According to r2SCAN meta-GGA, NiRhAs (P4/nmm) has an average frequency weighted by the Ni partial VDOS of 204 cm-1, an average frequency weighted by the Rh partial VDOS of 137 cm-1 and an average frequency weighted by the As partial VDOS of 202 cm-1.

At the r2SCAN+rVV10 level, Cs₄BiSbCl₁₂ (I4₁/amd) shows an average frequency weighted by the Cs partial VDOS of 55 cm-1, an average frequency weighted by the Bi partial VDOS of 90 cm-1, an average frequency weighted by the Sb partial VDOS of 173 cm-1 and an average frequency weighted by the Cl partial VDOS of 153 cm-1.

At the r2SCAN meta-GGA level, K₂Sb₄O₁₁ (C2/m) shows an average frequency weighted by the K partial VDOS of 76 cm-1, an average frequency weighted by the Sb partial VDOS of 240 cm-1 and an average frequency weighted by the O partial VDOS of 464 cm-1.

According to r2SCAN+U, Sr₄FeNbO₈ (Cmmm) has an average frequency weighted by the Sr partial VDOS of 131 cm-1, an average frequency weighted by the Fe partial VDOS of 260 cm-1, an average frequency weighted by the Nb partial VDOS of 266 cm-1 and an average frequency weighted by the O partial VDOS of 368 cm-1.

According to r2SCAN meta-GGA, KNaAl₂O(AsO₄)₂ (Pnma) has an average frequency weighted by the K partial VDOS of 117 cm-1, an average frequency weighted by the Na partial VDOS of 144 cm-1, an average frequency weighted by the Al partial VDOS of 420 cm-1, an average frequency weighted by the As partial VDOS of 337 cm-1 and an average frequency weighted by the O partial VDOS of 487 cm-1.

According to r2SCAN+rVV10, Cs₂CeCl₆ (cesium hexachlorocerate(IV)) (P-3m1) has an average frequency weighted by the Cs partial VDOS of 52 cm-1, an average frequency weighted by the Ce partial VDOS of 136 cm-1 and an average frequency weighted by the Cl partial VDOS of 140 cm-1.

At the r2SCAN meta-GGA level, SmCuO2 (R-3m) shows an average frequency weighted by the Sm partial VDOS of 129 cm-1, an average frequency weighted by the Cu partial VDOS of 160 cm-1 and an average frequency weighted by the O partial VDOS of 425 cm-1.

According to r2SCAN meta-GGA, celsian (barium aluminosilicate) has an average frequency weighted by the Ba partial VDOS of 87 cm-1, an average frequency weighted by the Al partial VDOS of 494 cm-1, an average frequency weighted by the Si partial VDOS of 602 cm-1 and an average frequency weighted by the O partial VDOS of 505 cm-1.

According to r2SCAN+rVV10, In₃AsTe₃ (Cm) has an average frequency weighted by the In partial VDOS of 115 cm-1, an average frequency weighted by the As partial VDOS of 168 cm-1 and an average frequency weighted by the Te partial VDOS of 98 cm-1.

At the r2SCAN+rVV10 level, SrZn2Sb2 (P-3m1) shows a first moment of the normalized phonon density of states of 114 cm-1, a Debye temperature from the mean phonon frequency of 219 K, a maximum phonon gap of 0 cm-1, a zero-point energy of 21.3 meV per atom and a specific heat cv at 298 K of 0.262 J/(g K).

At the r2SCAN meta-GGA level, ScIn₃S₆ (R3) shows an average frequency weighted by the Sc partial VDOS of 200 cm-1, an average frequency weighted by the In partial VDOS of 113 cm-1 and an average frequency weighted by the S partial VDOS of 234 cm-1.

At the r2SCAN meta-GGA level, matlockite-type SrBrF (P4/nmm) shows an average frequency weighted by the Sr partial VDOS of 124 cm-1, an average frequency weighted by the Br partial VDOS of 99 cm-1 and an average frequency weighted by the F partial VDOS of 247 cm-1.

According to r2SCAN+U, NaLiNi(PO4)F (P21/c) has an average frequency weighted by the Na partial VDOS of 175 cm-1, an average frequency weighted by the Li partial VDOS of 393 cm-1, an average frequency weighted by the Ni partial VDOS of 228 cm-1, an average frequency weighted by the P partial VDOS of 647 cm-1, an average frequency weighted by the O partial VDOS of 509 cm-1 and an average frequency weighted by the F partial VDOS of 302 cm-1.

According to r2SCAN+rVV10, InSbSe₄ (P2/m) has a first moment of the normalized phonon density of states of 131 cm-1, a Debye temperature from the mean phonon frequency of 252 K, a maximum phonon gap of 0 cm-1, a zero-point energy of 24.4 meV per atom and a specific heat cv at 298 K of 0.261 J/(g K).

At the r2SCAN meta-GGA level, Eu₂PdSi₃ (P6/mmm) shows an average frequency weighted by the Eu partial VDOS of 92 cm-1, an average frequency weighted by the Pd partial VDOS of 124 cm-1 and an average frequency weighted by the Si partial VDOS of 271 cm-1.

According to r2SCAN meta-GGA, ZnVO3F (P21/m) has an average frequency weighted by the Zn partial VDOS of 157 cm-1, an average frequency weighted by the V partial VDOS of 379 cm-1, an average frequency weighted by the O partial VDOS of 446 cm-1 and an average frequency weighted by the F partial VDOS of 288 cm-1.